DFT results

compound; system; functional; remark; lower bound on the uptake rate on W(110) relative to that on Si3N4 at 550 °C, as log10; upper limit of log10 of the uptake rate on W(110) over that on Si3N4 at 550 °C
pristine W(110) compared with an amorphous Si3N4 surface carrying 4.3 NH2 and 4.3 NH groups per nm²; "initial uptake of MoCl5 after the inhibitor benzaldehyde (100 Pa; a full layer wherever it stays), under 10 Pa of precursor"; transition-state theory on r2SCAN+rVV10 (no better than guessing on published processes); "this method missed its lab check on sticking probabilities; first steps on ideal surfaces, not a film's selectivity; one patch of a glass that a learned potential made; the limits are for a further step that takes 1 s or no time; the slab has a lower form; this approach missed its lab check on selectivity; uptake on Si3N4 may be too high; uptake on W(110) may be too high"; -3.0; 0.3